With r2SCAN, we obtain for neutral antisite Al on the Rh sublattice in Al4CoRhRu2 [R-3m, No. 166] (simulation box of 32 atoms) an average outward relaxation of the first-neighbor shell around the defect of 0.086 Å and a largest host-atom relaxation distance of 0.089 Å. Calculations on neutral antisite Pd on the Ag sublattice in Ga2AgPd2Sc [P-3m1, No. 164] (simulation box of 36 atoms) with r2SCAN yield an average outward relaxation of the first-neighbor shell around the defect of -0.024 Å and a largest host-atom relaxation distance of 0.119 Å.